Simulation summary

r²SCAN run on Fe6GeSi in P4/mmm finished: b* (CIELAB color) = 8